First-principles data

| formula | symmetry | case | method | result |
|---|---|---|---|---|
| lanthanum copper indium oxide (LaCu2InO4) | No. 12 | +1% biaxial strain in the (001) plane | PBE | lowest ω_opt(Γ) (< 0 if imaginary) 70.44 cm-1 |
| Bi4Te2Se | No. 166 | +1.6% uniaxial strain along [1-100], other dimensions held | PBE+D3(BJ) | lowest ω_opt(Γ) (< 0 if imaginary) 27.45 cm-1 |
| Cu-Ag-Al compound CuAgAl | No. 47 | - | PET-OMat-S (machine-learned potential) | lowest ω_opt(Γ) (< 0 if imaginary) -67.13 cm-1 |
| ordered AlP0.5Sb0.5 | No. 160 | +3.6% shear strain between [1-100] and [11-20] | r2SCAN | lowest ω_opt(Γ) (< 0 if imaginary) 78.64 cm-1 |
| sodium copper oxide (NaCu3O2) | No. 166 | at 2.5 GPa | PBEsol | lowest ω_opt(Γ) (< 0 if imaginary) 68.35 cm-1; average electronic part of the relative permittivity 6.125 |
| barium strontium oxide (BaSr2O3) | No. 164 | -3% uniaxial strain along [0001] | RPBE | lowest ω_opt(Γ) (< 0 if imaginary) 69.62 cm-1 |
| NbLiOH3 | No. 2 | - | SevenNet-l3i5 (machine-learned potential) | lowest ω_opt(Γ) (< 0 if imaginary) 19.03 cm-1 |
| AuLi | P63/mmc | on the lattice of AuSn | PBE | lowest ω_opt(Γ) (< 0 if imaginary) 60.40 cm-1 |
| Zn5HgSTe5 | Cm | - | PET-OMat-S (machine-learned potential) | lowest ω_opt(Γ) (< 0 if imaginary) 20.53 cm-1 |
| lanthanum chloride (LaCl3) | No. 176 | on the lattice of LaBr3 | revPBE+D3 | lowest ω_opt(Γ) (< 0 if imaginary) 58.51 cm-1 |
| ZrSi5N8 | F-43m | - | PET-OMAD-S (machine-learned potential) | lowest ω_opt(Γ) (< 0 if imaginary) 228.6 cm-1 |
| cubic TiBaO3 | No. 221 | -2% biaxial strain in the (001) plane | PET-OMat-S (machine-learned potential) | lowest ω_opt(Γ) (< 0 if imaginary) -281.6 cm-1 |